Task: estimate the PBEsol on r²SCAN geometries result for Pd on Ta's site in amorphous Ta4N5 (mean over sites) (remark: not checked against measurements; a learned potential made the glass; some hops differ from the host atom's; only 2 sites gave a value; sites were chosen for an easy hop of the host's atom).
Answer: ΔQ relative to Ta self-diffusion (ΔE_m − E_b, vacancy mechanism, E_b > 0 for attraction) 0.59 eV